Computed values

When a neutral Si vacancy (site 3 of 6) in SnGeSi6 [Pmm2] (32-atom cell) is calculated with MGGAC, the net spin moment of the cell is 0.001 μB and the largest spin moment on one atom is 0.001 μB.